* tantalum nitride (TaN) in P-6m2, No. 187, Snᵢ migration: PBEsol on r2SCAN geometries (remark: not checked against measurements) relative energy of the true interstitial configuration, referenced to the most stable configuration with the atom on a host site 1.83 eV
* zirconium diboride (ZrB₂) in P6/mmm, No. 191, Ptᵢ migration: optB86b-vdW on r2SCAN geometries (remark: not checked against measurements) relative energy of the true interstitial configuration, referenced to the most stable configuration with the atom on a host site 3.94 eV